Computed values

Calculations on Te (Pm-3m) with DFT-PBEsol yield a K0 of 59 GPa. As measured, Te (P3121) has a bulk modulus of 23.3 GPa (298 K).